{"compound": "FePd2Cu", "space_group": "I4/mmm", "system": "spins up-up-down-down", "method": "DFT (PBEsol)", "net magnetic moment μ [μ_B/atom]": 0.00}
{"compound": "Mn₂Au₁₀AlIn", "space_group": "I4/mmm", "system": "spin-polarized, FM", "method": "DFT (PBEsol)", "net magnetic moment μ [μ_B/atom]": 0.62}
{"compound": "CdLa2MnO6", "space_group": "R-3", "method": "r2SCAN+rVV10", "net magnetic moment μ [μ_B/atom]": 0.30}
{"compound": "Ti₂CrIr₂CuGa₂", "space_group": "P4̄m2", "method": "DFT (r2SCAN)", "net magnetic moment μ [μ_B/atom]": 0.23}
{"compound": "FeNi₅As", "space_group": "P4/mmm", "system": "under 2.5 GPa pressure", "method": "DFT (PBEsol)", "net magnetic moment μ [μ_B/atom]": 0.67}
{"compound": "SrCrO₂", "space_group": "P4/mmm", "method": "DFT (r2SCAN)", "net magnetic moment μ [μ_B/atom]": 0.00}
{"compound": "CrFe₃Te₄", "space_group": "P4̄3m", "method": "MGGAC", "net magnetic moment μ [μ_B/atom]": 1.25}
{"compound": "U3O8", "space_group": "P-62m", "method": "BEEF-vdW", "net magnetic moment μ [μ_B/atom]": 0.18}
{"compound": "MgMnRu₄Ga₂", "space_group": "P4/mmm", "system": "under 2.5 GPa pressure", "method": "r2SCAN+rVV10", "net magnetic moment μ [μ_B/atom]": 0.17}
{"compound": "MgV₂O₅", "space_group": "Cmcm", "system": "+2.4% [001] uniaxial strain", "method": "DFT (r2SCAN)", "net magnetic moment μ [μ_B/atom]": 0.25}
{"compound": "VSSe", "space_group": "Cm", "system": "spin-polarized, FM", "method": "rev-vdW-DF2", "net magnetic moment μ [μ_B/atom]": 0.25}
{"compound": "SrBiFeNbO₆", "space_group": "R3", "system": "under biaxial strain of -2.25% in the (0001) plane", "method": "DFT (r2SCAN)", "net magnetic moment μ [μ_B/atom]": 0.40}
{"compound": "Co₂PdSiO₄", "space_group": "Fmm2", "system": "biaxially strained by +3% in the (001) plane, cell otherwise fixed", "method": "DFT (PBEsol)", "net magnetic moment μ [μ_B/atom]": 0.75}
{"compound": "Mn₄AgC₂As", "space_group": "P6̄m2", "method": "BEEF-vdW", "net magnetic moment μ [μ_B/atom]": 1.06}
{"compound": "PrIrSi", "space_group": "P4/nmm", "method": "DFT (PBEsol)", "net magnetic moment μ [μ_B/atom]": 0.75}
{"compound": "VAu₂", "space_group": "P6/mmm", "system": "in the unit cell of NbAu₂", "method": "DFT (PBEsol)", "remark": "doubtful: a missing or small moment may come from starting with too little spin, or none", "net magnetic moment μ [μ_B/atom]": 0.00}